Simulation summary

NaAuICl [#160]
functional: r2SCAN
lowest optical phonon at the zone centre (negative if imaginary): 49.24 cm⁻¹
mean electronic relative permittivity: 3.108
long-wavelength refractive index (mean over directions): 1.763
birefringence (extraordinary less ordinary index): 0.333

c-ZrO2
functional: r²SCAN+D3(BJ)
lowest optical phonon at the zone centre (negative if imaginary): 251.4 cm⁻¹
mean electronic relative permittivity: 5.309
long-wavelength refractive index (mean over directions): 2.304
birefringence (extraordinary less ordinary index): 0.000
measured: electronic permittivity 4.8 (cubic), refractive index 2.18 (cubic, at 589 nm, cubic zirconia); ZrO2 (baddeleyite, P21/c): size of the birefringence 0.07 (single crystal, at 589 nm)

Ti2V3C4 [#12], at 12 GPa
functional: PBEsol
lowest optical phonon at the zone centre (negative if imaginary): 237.7 cm⁻¹

Ba6SrCa2Zn3 [#35], +3% biaxial strain in the (001) plane, other dimensions held
functional: PET-MAD-S 1.6 (machine-learned potential)
lowest optical phonon at the zone centre (negative if imaginary): 35.63 cm⁻¹

NiAlSn [#216]
functional: PET-OMat-S (machine-learned potential)
lowest optical phonon at the zone centre (negative if imaginary): 191.7 cm⁻¹

AlB2-type VB2 [#191], +1.5% shear strain between [0001] and [1-100]
functional: HSE06
lowest optical phonon at the zone centre (negative if imaginary): 479.8 cm⁻¹

CsHgBiF6 [#149]
functional: r2SCAN
lowest optical phonon at the zone centre (negative if imaginary): -36.95 cm⁻¹
mean electronic relative permittivity: 2.330
long-wavelength refractive index (mean over directions): 1.526
birefringence (extraordinary less ordinary index): -0.139

Zr2GaSb3 [#115], +3.6% shear strain between [100] and [001]
functional: SevenNet-0 (machine-learned potential)
lowest optical phonon at the zone centre (negative if imaginary): 43.93 cm⁻¹